DFT results

LaGeTaO6 (space group #163) / DFT-r2SCAN / ΔHf: -2.9 eV/atom
CsIF2 (space group #194) / r2SCAN+D3(BJ) (remark: doubtful: it includes the strain energy of another functional's geometry) / ΔHf: -2.1 eV/atom
Na2InRhCl6 (space group #146) / optB88-vdW (remark: doubtful: it includes the strain energy of another functional's geometry) / ΔHf: -1.3 eV/atom
Hf4RuAlC2 (space group #187) / PET-OMat-S (machine-learned potential) / ΔHf: -0.6 eV/atom
Ca2ZnO3 (space group #36) / rSCAN (remark: doubtful: it includes the strain energy of another functional's geometry) / ΔHf: -2.6 eV/atom
CaIn2SnO6 (space group #146) / r2SCAN+D3(BJ) (remark: doubtful: it includes the strain energy of another functional's geometry) / ΔHf: -2.2 eV/atom
Mg2Zn2SeTe3 (space group #115) / DFT-PBEsol / ΔHf: -0.6 eV/atom
TaNbWCu3 (space group Pm) / LAK (remark: doubtful: it includes the strain energy of another functional's geometry) / ΔHf: 0.3 eV/atom